- CuAl5 (space group Pmmm), (110) surface, 11.2 Å film: mBEEF vacuum work function 4.24 eV
- beta-MoGe$_{2}$, substitutional Mn impurity at the Mo site, 1 out of 9: r²SCAN+rVV10 D(E) averaged from about 0.4 eV below to about 0.4 eV above E$_{F}$ 0.255 states/eV per atom, degree of spin polarisation around E$_{F}$ -7.70 %, total spin magnetic moment of the cell 2.778 μ_B, largest local spin magnetic moment μ$_{spin}$ 3.140 μ_B
- Nb$_{6}$W (space group C2/m): r²SCAN mean separation ⟨d⟩ between niobium and its 8 closest neighbors 2.847 angstrom
- CaMgTi2O6 (space group R3), Ag substituting for Mg, 1 in 4: r²SCAN substitutional energy 6.64 eV